Calculated properties

According to r2SCAN + dilute-defect thermodynamics, orthorhombic ReAl6 (Cmcm, No. 63) (0.2 at.% excess Al) (remark: this method missed its lab check on diffusion in compounds) has an effective activation energy at 300 °C of diffusion by the Al vacancy, formation plus migration (along b) of 2.13 eV and an effective activation energy at 300 °C of diffusion by the Al interstitial, formation plus migration (along b) of 1.76 eV.